Computed values

## NaOsOCl4 (C2/m, No. 12)
r2SCAN+rVV10 results
electron affinity EEA of the free-standing monolayer: 6.37 eV
vertical distance between the top and bottom atoms of a layer: 3.26 Å
repeat distance per layer in the bulk: 5.83 Å
nearest atom-pair distance across the interlayer gap: 3.53 Å

## SrZn2 (Imma), neutral Zn vacancy, Zn-rich
DFT (r2SCAN) results
formation energy of the unrelaxed defect: 1.06 eV